Calculated properties

At the r2SCAN meta-GGA level, As_Te in PbCd₃Se₃Te (space group No. 25) (1/4 substitution) shows an energy of substitution of 1.6 eV.
According to DFT (PBEsol), Zr_Hf in SrHfPt (space group No. 129) (1/8 substitution) has an energy of substitution of 0.0 eV.
According to HSE06 hybrid DFT, Al_Si (10-fold site) in Ta₅Si₃ (space group No. 69) (1/12 substitution) has an energy of substitution of 0.6 eV.
According to DFT (PBEsol), Ga_Al in NbCo₃Al₂ (space group No. 123) (1/8 substitution) has an energy of substitution of 0.5 eV.
According to r²SCAN+rVV10+SOC, Si_As (5-fold site) in HfZrGe₂As₂ (space group No. 99) (1/8 substitution) has an energy of substitution of 1.6 eV.
According to MACE-MPA-0 (machine-learned potential), Sn_Al in Y₂CoAl (space group No. 123) (1/8 substitution) has an energy of substitution of -0.4 eV.
According to DFT (PBEsol), P substituting for Te (next to 2 Cd and 2 Zn) in Cd3Zn2SeTe4 (space group F222) (1 in 12) has an energy of substitution of 1.2 eV.
According to r2SCAN meta-GGA, Zn_Cu (next to 1 Co, 1 Cu and 6 Sn) in CoAu₂Cu₃Sn₆ (space group No. 156) (1/9 substitution) has an energy of substitution of 0.0 eV.
According to DFT (PBEsol), Sb_Ge in A15 Mo₃Ge (1/8 substitution) has an energy of substitution of 1.2 eV.
According to MACE-MPA-0 (machine-learned potential), Bi_Ge in YAlGeO₅ (space group No. 55) (1/4 substitution) has an energy of substitution of 3.8 eV.
At the PET-MAD-S 1.6 (machine-learned potential) level, Ge substituting for Si (next to 8 Nb and 2 Si) in TaNb4Si3 (space group C2/c) (1 in 12) shows an energy of substitution of 0.6 eV.
At the HSE06 hybrid DFT level, P substituting for Te (next to 2 V and 1 Zr) in a sheet of ZrV2Te6 (1 in 18) (remark: doubtful: it includes the strain energy of another functional's geometry) shows an energy of substitution of 1.1 eV.